Simulation summary

MS-B86bl predicts that In3Se2S2 (C2/m) (remark: doubtful: it includes the strain energy of another functional's geometry) has a formation energy of -0.43 eV per atom.